When ZrSiC2 in P63mc ((0001)-plane biaxial strain: +1%) is calculated with HSE06 hybrid DFT, the computed VBM–CBM gap is 1.56 eV.

We ran SevenNet-l3i5 (machine-learned potential) on Pb4Sb2O in I4/mmm (remark: without LO-TO splitting) and found that its highest phonon wavenumber at q = 0 (without LO–TO splitting) is 185 cm^-1.